Calculated properties

Calculations on interstitial F near the interface of SiO2 on Si(001) (model 2) (1.3 Å into the Si from interface 1, bonded to 2 Si at charge +1, bonded to 1 Si at charge -1) with HISS (remark: one site in one model; shallow levels aren't counted; includes a wider rearrangement of the stack; its rebonding leaves an atom further out short of a bond; the defect moves or rebonds away from this site; its depth differs with its charge) yield a stable charge with the Fermi level at the VBM of Si of 1 e and a stable charge with the Fermi level at the CBM of Si of -1 e.